Relaxed structures from a DFT study of Al on Ge's site next to S on Ge's site in Ge (Fd-3m)

They can include metastable forms and reference structures, such as a clean host or a free molecule. Learned potentials proposed many of the starting structures, and made any amorphous part.

A periodic cell (AlGe254S, net moment 1 μB), relaxed in r2SCAN:
256
Lattice="-11.352 11.352 11.352 11.352 -11.352 11.352 11.352 11.352 -11.352" pbc="T T T"
Ge 9.92 12.773 -9.92
Ge 8.484 14.164 -8.484
Ge 9.953 9.919 -7.1
Ge 7.055 12.75 -7.055
Ge 14.194 5.673 -5.674
Ge 5.678 8.502 -5.679
Ge 11.362 8.506 -5.677
Ge 8.538 11.351 -5.707
Al 5.609 14.123 -5.609
Ge 12.771 4.256 -4.257
Ge 4.259 7.086 -4.259
Ge 9.935 7.094 -4.261
Ge 7.124 9.927 -4.296
S 4.209 12.724 -4.21
Ge 7.055 15.57 -4.235
Ge 2.836 2.836 -2.836
Ge 14.192 2.839 -2.837
Ge 5.676 5.671 -2.837
Ge 11.352 5.677 -2.839
Ge 2.841 8.505 -2.842
Ge 8.515 8.513 -2.833
Ge 5.757 11.306 -2.791
Ge 2.791 14.272 -2.791
Ge 1.414 1.42 -1.414
Ge 7.093 1.419 -1.42
Ge 12.771 1.42 -1.421
Ge 18.446 1.421 -1.417
Ge 4.253 4.255 -1.417
Ge 9.927 4.257 -1.427
Ge 15.61 4.257 -1.417
Ge 1.415 7.094 -1.416
Ge 7.094 7.093 -1.421
Ge 12.771 7.097 -1.422
Ge 4.246 9.932 -1.418
Ge 9.936 9.936 -1.421
Ge 1.418 12.761 -1.418
Ge 7.124 12.81 -1.412
Ge 4.296 15.639 -1.412
Ge 1.421 18.451 -1.421
Ge 2.838 0.001 -0.001
Ge 8.514 0.001 0
Ge 14.193 0.004 -0.001
Ge -0.009 2.835 0.008
Ge 5.675 2.837 0
Ge 11.343 2.84 -0.011
Ge 17.029 2.839 0.004
Ge 2.834 5.674 0.002
Ge 8.513 5.675 -0.001
Ge 14.19 5.68 -0.003
Ge -0.004 8.511 0.004
Ge 5.683 8.516 -0.002
Ge 11.353 8.515 -0.001
Ge 8.516 11.347 0.001
Ge 2.841 11.356 0.009
Ge 0.001 14.198 -0.002
Ge 5.678 14.193 0.013
Ge 2.832 17.03 0.001
Ge 0.001 19.867 -0.001
Ge 1.422 -1.418 1.417
Ge 7.095 -1.41 1.425
Ge 12.773 -1.416 1.415
Ge 4.255 1.42 1.42
Ge 9.931 1.424 1.416
Ge 15.609 1.42 1.421
Ge 18.438 4.249 1.441
Ge 1.411 4.257 1.423
Ge 7.092 4.258 1.417
Ge 12.756 4.262 1.398
Ge -1.425 7.09 1.424
Ge 4.251 7.097 1.417
Ge 9.93 7.098 1.416
Ge 15.61 7.082 1.432
Ge 1.415 9.93 1.421
Ge 7.094 9.936 1.421
Ge -1.417 12.766 1.417
Ge 4.259 12.774 1.428
Ge 1.421 15.608 1.421
Ge -1.417 18.444 1.416
Ge 2.839 -2.837 2.837
Ge 8.513 -2.837 2.838
Ge 0.002 0 2.834
Ge 5.674 0.004 2.841
Ge 11.35 -0.005 2.836
Ge 17.059 -0.001 2.813
Ge 2.835 2.839 2.838
Ge 8.511 2.839 2.837
Ge 14.188 2.869 2.813
Ge -0.014 5.668 2.847
Ge 5.675 5.679 2.835
Ge 11.352 5.682 2.833
Ge -2.847 8.501 2.847
Ge 2.834 8.512 2.841
Ge 8.513 8.515 2.839
Ge -0.003 11.348 2.841
Ge 5.676 11.351 2.844
Ge -2.836 14.189 2.835
Ge 2.836 14.19 2.844
Ge 0.001 17.028 2.839
Ge -2.833 19.866 2.833
Ge 17.001 5.646 2.868
Ge 15.648 -1.426 4.227
Ge 12.763 1.458 4.227
Ge 9.928 4.265 4.249
Ge -4.25 18.443 4.249
Ge 7.096 -4.255 4.26
Ge 12.773 -4.259 4.258
Ge 4.257 -1.418 4.258
Ge 9.93 -1.416 4.258
Ge 1.417 1.42 4.257
Ge 7.092 1.423 4.258
Ge -1.442 4.249 4.265
Ge 15.587 4.218 4.297
Ge 4.254 4.259 4.255
Ge -4.266 7.073 4.265
Ge 1.411 7.091 4.258
Ge 7.092 7.097 4.256
Ge 12.756 7.116 4.252
Ge -1.424 9.925 4.258
Ge 4.253 9.931 4.259
Ge 9.927 9.941 4.257
Ge -4.255 12.769 4.255
Ge 1.417 12.768 4.259
Ge 7.094 12.775 4.26
Ge -1.418 15.607 4.256
Ge 4.26 15.608 4.26
Ge 1.427 18.441 4.257
Ge 14.142 -0.047 5.593
Ge 14.188 5.701 5.645
Ge 8.516 -5.673 5.677
Ge 5.674 -2.838 5.677
Ge 11.353 -2.836 5.669
Ge 2.836 0.002 5.675
Ge 8.508 -0.001 5.676
Ge -0.004 2.839 5.675
Ge 5.673 2.839 5.676
Ge 11.339 2.841 5.673
Ge -2.868 5.647 5.702
Ge 2.835 5.677 5.675
Ge 8.511 5.678 5.675
Ge -5.675 8.511 5.675
Ge -0.009 8.506 5.68
Ge 5.675 8.514 5.677
Ge 11.343 8.525 5.675
Ge -2.838 11.35 5.675
Ge 2.836 11.35 5.679
Ge 8.511 11.356 5.678
Ge -5.676 14.188 5.676
Ge -0.001 14.189 5.677
Ge 5.676 14.19 5.679
Ge -2.837 17.026 5.675
Ge 7.096 -7.093 7.097
Ge 12.769 -7.097 7.098
Ge 4.258 -4.257 7.097
Ge 9.935 -4.255 7.1
Ge 1.421 -1.418 7.094
Ge 7.092 -1.421 7.098
Ge 12.769 -1.42 7.105
Ge -1.421 1.42 7.095
Ge 4.255 1.418 7.096
Ge 9.924 1.422 7.093
Ge 1.417 4.257 7.094
Ge 7.092 4.256 7.092
Ge 12.764 4.287 7.056
Ge -7.095 7.094 7.095
Ge -1.432 7.082 7.094
Ge 4.255 7.095 7.094
Ge 9.931 7.098 7.091
Ge -4.258 9.931 7.094
Ge 1.414 9.928 7.094
Ge 7.093 9.934 7.095
Ge -7.096 12.77 7.096
Ge -1.42 12.769 7.094
Ge 4.256 12.77 7.096
Ge -4.258 15.607 7.092
Ge 8.514 -8.513 8.516
Ge 5.677 -5.675 8.516
Ge 11.349 -5.678 8.518
Ge 2.838 -2.836 8.513
Ge 8.511 -2.84 8.518
Ge 0.001 0.004 8.511
Ge 5.673 -0.002 8.516
Ge 11.343 0.004 8.51
Ge 2.836 2.839 8.512
Ge 8.508 2.838 8.515
Ge -2.814 2.87 8.516
Ge -5.645 5.701 8.516
Ge 0.002 5.68 8.514
Ge 5.674 5.673 8.51
Ge 11.351 5.678 8.519
Ge -8.511 8.515 8.511
Ge -2.834 8.517 8.514
Ge 2.838 8.516 8.513
Ge 8.514 8.515 8.513
Ge -5.676 11.351 8.512
Ge 0.001 11.353 8.513
Ge 5.676 11.354 8.515
Ge -2.841 14.189 8.51
Ge 9.928 -7.095 9.941
Ge 7.094 -4.261 9.941
Ge 4.258 -1.424 9.938
Ge 9.931 -1.422 9.936
Ge 1.421 1.42 9.933
Ge 7.092 1.416 9.935
Ge -1.399 4.262 9.948
Ge 4.257 4.256 9.932
Ge 9.93 4.256 9.931
Ge -4.252 7.116 9.948
Ge 1.422 7.097 9.932
Ge 7.095 7.089 9.925
Ge -7.095 9.935 9.933
Ge -1.418 9.936 9.932
Ge 4.257 9.934 9.931
Ge 9.934 9.934 9.93
Ge 5.677 8.506 11.341
Ge 8.518 11.352 11.349
Ge 8.505 -5.684 11.365
Ge 5.672 -2.846 11.36
Ge 2.838 0.001 11.351
Ge 8.511 -0.004 11.354
Ge 0.011 2.839 11.36
Ge 5.675 2.837 11.352
Ge -2.833 5.682 11.352
Ge 2.839 5.677 11.351
Ge 8.513 5.676 11.351
Ge -5.675 8.525 11.36
Ge 0.001 8.515 11.351
Ge 1.419 -1.416 12.769
Ge 7.094 -1.427 12.775
Ge -1.417 1.424 12.773
Ge 4.258 1.417 12.772
Ge -4.249 4.265 12.776
Ge 1.427 4.257 12.777
Ge 7.096 4.255 12.769
Ge -7.091 7.098 12.773
Ge -1.417 7.098 12.774
Ge 4.261 7.093 12.768
Ge 7.099 9.919 12.75
Ge 2.838 -2.835 14.186
Ge 0 0.001 14.189
Ge 5.677 -0.002 14.19
Ge -2.837 2.839 14.192
Ge 2.842 2.837 14.193
Ge -5.675 5.678 14.192
Ge 0.001 5.675 14.19
Ge 5.677 5.674 14.189
Ge 2.832 8.513 14.188
Ge 4.258 -1.421 15.609
Ge 1.42 1.419 15.61
Ge -1.418 4.258 15.612
Ge 4.26 4.255 15.61
Ge 2.84 -0.001 17.027
Ge 0 2.837 17.029
Ge 2.836 5.671 17.028
Ge 1.419 -1.417 18.446
Ge -1.42 1.42 18.449
Ge 0.001 0.001 19.865

A periodic cell (AlGe254S, charge -1), relaxed in r2SCAN:
256
Lattice="-11.352 11.352 11.352 11.352 -11.352 11.352 11.352 11.352 -11.352" pbc="T T T"
Ge 9.954 9.919 -7.099
Ge 7.121 12.783 -7.122
Ge 5.688 8.49 -5.688
Ge 11.367 8.504 -5.677
Ge 8.53 11.348 -5.715
Al 5.661 14.102 -5.661
S 4.78 12.12 -4.78
Ge 4.263 7.083 -4.264
Ge 9.966 7.063 -4.264
Ge 7.18 9.86 -4.292
Ge 9.923 12.767 -4.261
Ge 4.252 18.427 -4.253
Ge 7.024 15.569 -4.219
Ge 2.996 14.088 -2.997
Ge 14.196 2.835 -2.835
Ge 5.678 5.67 -2.835
Ge 11.37 5.657 -2.834
Ge 2.839 8.493 -2.839
Ge 8.563 8.467 -2.837
Ge 5.775 11.227 -2.833
Ge 5.658 17.024 -2.794
Ge 2.838 19.857 -2.838
Ge 1.464 12.891 -1.464
Ge 7.1 1.416 -1.412
Ge 12.771 1.419 -1.418
Ge 18.443 1.422 -1.416
Ge 4.256 4.254 -1.416
Ge 9.928 4.254 -1.421
Ge 15.611 4.258 -1.414
Ge 1.412 7.09 -1.412
Ge 7.099 7.093 -1.421
Ge 12.772 7.095 -1.417
Ge 4.21 9.948 -1.418
Ge 9.933 9.932 -1.421
Ge 7.064 12.829 -1.44
Ge 4.16 15.613 -1.445
Ge 1.41 18.453 -1.41
Ge 8.525 0 0.014
Ge 14.193 0.003 0.004
Ge 0.015 2.837 -0.015
Ge 5.679 2.836 0.004
Ge 11.348 2.839 -0.002
Ge 17.028 2.84 0.009
Ge 2.835 5.673 0.004
Ge 8.512 5.675 0.004
Ge 14.19 5.678 0.005
Ge -0.004 8.517 0.003
Ge 5.676 8.531 -0.016
Ge 11.351 8.517 0.004
Ge 2.797 11.405 -0.021
Ge 8.48 11.355 -0.03
Ge -0.004 14.191 0.004
Ge 5.623 14.237 -0.021
Ge 2.836 17.049 0.017
Ge -0.001 19.874 0.001
Ge 1.423 -1.417 1.421
Ge 7.096 -1.412 1.428
Ge 12.773 -1.419 1.418
Ge -1.395 1.418 1.395
Ge 4.257 1.419 1.422
Ge 9.951 1.42 1.437
Ge 15.613 1.415 1.429
Ge 1.413 4.257 1.425
Ge 7.099 4.254 1.425
Ge 12.76 4.258 1.412
Ge 18.443 4.253 1.441
Ge -1.422 7.093 1.422
Ge 4.255 7.104 1.409
Ge 9.933 7.094 1.421
Ge 15.615 7.076 1.441
Ge 1.419 9.947 1.407
Ge 7.087 9.94 1.417
Ge -1.423 12.777 1.423
Ge 4.254 12.778 1.407
Ge 9.914 12.772 1.401
Ge 1.412 15.619 1.418
Ge 7.082 15.611 1.407
Ge -1.417 18.445 1.417
Ge 2.843 -2.827 2.849
Ge 8.518 -2.835 2.842
Ge 0.007 0 2.833
Ge 5.678 0.006 2.846
Ge 17.067 -0.004 2.821
Ge -2.811 2.814 2.81
Ge 2.836 2.838 2.84
Ge 8.525 2.841 2.85
Ge 14.195 2.865 2.828
Ge -0.011 5.673 2.848
Ge 5.677 5.683 2.833
Ge 11.353 5.681 2.843
Ge -2.849 8.498 2.849
Ge 2.833 8.523 2.83
Ge 8.51 8.517 2.834
Ge 14.187 8.508 2.844
Ge -0.008 11.35 2.837
Ge 5.666 11.36 2.833
Ge 11.338 11.352 2.826
Ge -2.843 14.184 2.842
Ge 2.833 14.193 2.831
Ge 8.502 14.193 2.827
Ge 0 17.028 2.843
Ge -2.833 19.863 2.833
Ge 11.382 0.003 2.872
Ge 16.996 5.634 2.887
Ge 15.643 -1.492 4.172
Ge -4.246 18.428 4.246
Ge 7.095 -4.254 4.258
Ge 4.256 -1.409 4.267
Ge 9.935 -1.412 4.264
Ge 1.415 1.422 4.261
Ge 7.099 1.423 4.262
Ge 12.791 1.477 4.288
Ge 15.57 4.217 4.328
Ge -1.441 4.253 4.261
Ge 4.256 4.262 4.254
Ge 9.945 4.259 4.27
Ge -4.27 7.074 4.27
Ge 1.416 7.099 4.252
Ge 7.094 7.098 4.257
Ge 12.762 7.103 4.27
Ge -1.424 9.926 4.256
Ge 4.254 9.935 4.253
Ge 9.924 9.94 4.256
Ge -4.261 12.769 4.26
Ge 1.418 12.769 4.252
Ge 7.089 12.775 4.253
Ge -1.417 15.602 4.256
Ge 4.258 15.609 4.252
Ge 1.428 18.443 4.257
Ge 14.185 -0.125 5.577
Ge 8.519 -5.669 5.675
Ge 5.678 -2.835 5.679
Ge 11.368 -2.821 5.676
Ge 2.836 0.006 5.682
Ge 8.518 0.008 5.685
Ge -0.01 2.84 5.675
Ge 5.677 2.843 5.677
Ge 11.372 2.886 5.729
Ge -2.887 5.634 5.707
Ge 2.834 5.679 5.673
Ge 8.516 5.683 5.677
Ge 14.145 5.672 5.694
Ge -5.685 8.503 5.684
Ge -0.013 8.503 5.678
Ge 5.673 8.517 5.674
Ge 11.338 8.523 5.674
Ge -2.841 11.347 5.677
Ge 2.833 11.35 5.675
Ge 8.505 11.358 5.674
Ge -5.678 14.186 5.678
Ge 0.002 14.184 5.675
Ge 5.675 14.194 5.674
Ge -2.832 17.015 5.676
Ge 2.844 17.024 5.675
Ge 7.097 -7.09 7.096
Ge 4.259 -4.257 7.097
Ge 9.942 -4.248 7.097
Ge 1.42 -1.418 7.098
Ge 7.098 -1.417 7.098
Ge 12.77 -1.404 7.142
Ge 4.258 1.42 7.097
Ge 9.944 1.426 7.098
Ge 1.414 4.258 7.093
Ge 7.099 4.257 7.094
Ge -1.441 7.076 7.089
Ge 4.255 7.095 7.093
Ge 9.92 7.112 7.1
Ge -4.261 9.926 7.095
Ge 1.411 9.927 7.092
Ge 7.084 9.942 7.096
Ge 12.77 9.929 7.095
Ge -7.094 12.766 7.094
Ge -1.419 12.767 7.094
Ge 4.255 12.772 7.093
Ge 9.93 12.771 7.095
Ge -4.258 15.603 7.095
Ge 1.43 15.598 7.093
Ge 12.796 4.261 7.192
Ge 8.512 -8.514 8.515
Ge 5.679 -5.673 8.518
Ge 11.348 -5.679 8.516
Ge 2.839 -2.838 8.516
Ge 8.522 -2.829 8.518
Ge -0.004 0.003 8.511
Ge 5.677 -0.002 8.519
Ge 2.835 2.835 8.508
Ge 8.52 2.842 8.519
Ge -2.828 2.865 8.509
Ge -0.006 5.678 8.513
Ge 5.676 5.672 8.507
Ge 11.335 5.697 8.516
Ge -2.844 8.508 8.516
Ge 2.836 8.514 8.512
Ge 8.503 8.525 8.509
Ge -5.673 11.347 8.518
Ge 0 11.35 8.516
Ge 5.67 11.358 8.516
Ge -8.509 14.187 8.508
Ge -2.839 14.185 8.514
Ge 11.372 0.053 8.554
Ge 9.927 -7.095 9.939
Ge 7.1 -4.253 9.936
Ge 4.259 -1.425 9.94
Ge 9.945 -1.405 9.932
Ge 1.418 1.419 9.933
Ge 7.1 1.417 9.933
Ge 4.259 4.246 9.922
Ge -1.412 4.258 9.944
Ge 9.934 4.267 9.94
Ge -4.27 7.103 9.941
Ge 1.416 7.095 9.931
Ge 7.095 7.091 9.923
Ge -7.096 9.929 9.933
Ge -1.423 9.931 9.93
Ge 4.253 9.934 9.932
Ge 9.931 9.935 9.928
Ge -9.924 12.769 9.924
Ge 5.676 2.832 11.35
Ge 2.834 5.657 11.333
Ge 5.677 8.504 11.336
Ge 8.519 11.352 11.344
Ge 8.503 -5.679 11.363
Ge 5.673 -2.849 11.365
Ge 2.836 -0.002 11.352
Ge 8.515 -0.002 11.359
Ge 0.002 2.839 11.356
Ge -2.843 5.681 11.35
Ge 8.508 5.676 11.352
Ge -5.674 8.523 11.365
Ge -0.004 8.517 11.353
Ge -8.51 11.351 11.35
Ge 4.264 7.063 12.738
Ge 1.421 -1.421 12.774
Ge 7.095 -1.426 12.776
Ge 4.258 1.415 12.771
Ge 7.096 4.25 12.769
Ge 1.421 4.254 12.775
Ge -7.101 7.112 12.784
Ge -1.421 7.094 12.771
Ge 7.099 9.919 12.75
Ge 2.837 8.467 14.141
Ge 5.674 -0.005 14.193
Ge 2.838 2.833 14.191
Ge -5.677 5.683 14.187
Ge -0.004 5.675 14.191
Ge 5.675 5.663 14.183
Ge 4.257 -1.426 15.612
Ge 1.411 1.416 15.603
Ge -1.425 4.254 15.604
Ge 4.256 4.251 15.61
Ge 1.421 7.093 15.605
Ge 2.833 -0.005 17.025
Ge -0.005 2.836 17.025
Ge 2.834 5.67 17.026
Ge 1.415 4.254 18.447
Ge 0.001 -0.001 19.862
